1. ordered Ni2Ge0.5Si0.5 (Pmn21, #31): r²SCAN bulk modulus 196 GPa
2. Dy2Sn2O7 (Fd-3m): r²SCAN bulk modulus 190 GPa
3. alpha-Pb3V2O8: r²SCAN bulk modulus 38 GPa
4. CsNaSiAs2 (Fddd, #70): r²SCAN bulk modulus 19 GPa